ordered PbCdSe₀.₅Te₁.₅ (Pmmm)
functional: MACE-MPA-0 (machine-learned potential)
lowest zone-centre optic mode frequency (negative when imaginary): -67.93 1/cm

AuAg3In (R3m), -1.5% biaxial strain in the (0001) plane
functional: DFT-PBEsol
DOS within ~0.2 eV of E_F: 0.272 states/eV per atom
mean in-plane stress (negative in compression): -2.694 GPa

AlC₂CuO₆ (R-3)
functional: DFT-PBEsol
electron effective mass m*: 1.22 m_0

ordered PbS₀.₅Se₀.₅ (C2/m)
functional: PET-MAD-S 1.6 (machine-learned potential)
average volume per atom: 28.1 Å3/atom

NiPdSi (P-62m), uniaxial ε_[0001] = +4.5%, ε_⊥ = 0
functional: DFT-PBEsol
remark: doubtful
strain energy E_s: 16.98 meV/atom

ordered Sn₀.₅Ge₀.₅O (Imma)
functional: vdW-DF-C09
energy relative to the ordered P4/nmm structure: -4.529 meV/atom

TiPdZn2 (Fm-3m), +2.4% uniaxial strain along [110]
functional: DFT-PBE
average volume per atom: 14.8 Å3/atom

ordered Ga₀.₇₅Al₀.₂₅P (R3m), +6.75% [1-100]/[11-20] shear strain
functional: GFN1-xTB (tight binding)
strain energy E_s: 13.41 meV/atom
shearing stress: 2.865 GPa